{"formula": "bare NiAl(110)", "case": "surface Ni atom (bonded to 6 Al and 4 Ni, and to I of the adsorbate; 0.2 Å below the adsorbate-free surface's top heavy atom; one of 3 alike) beside reacted TiI4 (split into I3Ti (on Ni) and I (on Al and Ni)), coverage 1.08 per nm²", "xc": "RPBE ΔSCF on r²SCAN+rVV10 geometries", "remark": "its lab check passed, but had no case like this; other products may be lower", "binding energy of the Ni 2p3/2 photoemission line (zero at the Fermi level, calibrated using one measured line) [eV]": 852.62, "ΔBE(Ni 2p3/2) vs. the substrate peak [eV]": -0.25}
{"formula": "bare (010) surface of NiSi (space group Pnma, b < a and b < c)", "case": "surface Ni atom (bonded to H and 5 Si, and to Si of the adsorbate; 0.2 Å above the adsorbate-free surface's top heavy atom) beside intact adsorbed SiH2(NMe2)2, surface coverage 0.89 nm⁻²", "xc": "PBEsol ΔSCF on r²SCAN+rVV10 geometries", "remark": "its lab check passed, but had no case like this; the thin slab distorts; the surface is metastable, as it has a lower form; its calibration, in a metal, may not carry over", "binding energy of the Ni 2p3/2 photoemission line (zero at the Fermi level, calibrated using one measured line) [eV]": 853.21}